At the DFT (LDA) level, VMnAl2 (P4/mmm) shows a bulk modulus of 160 GPa.